According to rev-vdW-DF2, the (001) surface of SrZnGa2 [Cmcm] (6.7 Å film) (remark: doubtful) has a N(E) within ~0.2 eV of E_F of 0.474 states/eV per atom.